Computed values

Calculations on R-3c NdAlO3(10-11) on Pnnm RuP2(010) with r2SCAN+rVV10 with HSE06 band edges (remark: 4f levels left out) yield a ΔE_v (film relative to the substrate) of -1.82 eV and a ΔE_c (film relative to the substrate) of 2.81 eV. Calculations on Ag3PS4(100) [Pmn2_1] on a Li2CeN2(0001) [P-3m1] substrate with r2SCAN+rVV10 with HSE06 band edges yield a ΔE_v (film relative to the substrate) of -1.23 eV and a ΔE_c (film relative to the substrate) of -1.61 eV. Calculations on InBO3(10-14) [R-3c] on a SiO2(001) [P4_12_12] substrate with r2SCAN+rVV10 with HSE06 band edges yield a ΔE_v (film relative to the substrate) of 0.15 eV and a ΔE_c (film relative to the substrate) of -2.65 eV. Calculations on Sr4P2O(001) [I4/mmm] on an Ag3PS4(100) [Pmn2_1] substrate with r2SCAN+rVV10 with HSE06 band edges yield a ΔE_v (film relative to the substrate) of 1.71 eV and a ΔE_c (film relative to the substrate) of 1.32 eV. With r2SCAN+rVV10 with dielectric-dependent hybrid r2SCAN band edges, we obtain for InAs(110) [F-43m] on a CdZnTe2(112) [P-4m2] [zincblende (110)] substrate (remark: not checked against measurements) a ΔE_v (film relative to the substrate) of 0.20 eV and a ΔE_c (film relative to the substrate) of -1.32 eV. Calculations on I-42d CuAlTe2(001) on I-42d MgGeAs2(001), fit 2 with HSE (remark: not checked against measurements) yield a ΔE_v (film relative to the substrate) of 0.55 eV and a ΔE_c (film relative to the substrate) of 1.13 eV. With r2SCAN+rVV10 with HSE06 band edges, we obtain for BaZnF4(110) [Cmc2_1] on a Cs2PtC2(10-10) [P-3m1] substrate a ΔE_v (film relative to the substrate) of -4.37 eV and a ΔE_c (film relative to the substrate) of 1.29 eV. With r2SCAN+rVV10 with HSE06 band edges, we obtain for NaBr(100) [Fm-3m] on a Sm2O2S(01-11) [P-3m1] substrate (remark: 4f levels left out) a ΔE_v (film relative to the substrate) of -1.19 eV and a ΔE_c (film relative to the substrate) of 0.22 eV. With r2SCAN+rVV10, we obtain for InGaAs2(001) [P-4m2] [zincblende (100)] on a CuBr(100) [F-43m] substrate, coincidence cell 2 (remark: not checked against measurements) a ΔE_v (film relative to the substrate) of -0.50 eV and a ΔE_c (film relative to the substrate) of -1.13 eV. Calculations on HgCdTe2(100) [P-4m2] [zincblende (110)] on a SrMg2N2(0001) [P-3m1] substrate with r2SCAN+rVV10 with HSE06 band edges yield a ΔE_v (film relative to the substrate) of -0.13 eV and a ΔE_c (film relative to the substrate) of -2.64 eV. With r2SCAN+rVV10 with HSE06 band edges, we obtain for InN(0001)A [P6_3mc] on a TlInTe2(110) [I4/mcm] substrate a ΔE_v (film relative to the substrate) of -1.31 eV and a ΔE_c (film relative to the substrate) of -1.53 eV. Calculations on Na2O(110) [Fm-3m] on a La2Zr2O7(110) [Fd-3m] substrate with r2SCAN+rVV10 with HSE06 band edges yield a ΔE_v (film relative to the substrate) of 1.10 eV and a ΔE_c (film relative to the substrate) of -0.86 eV.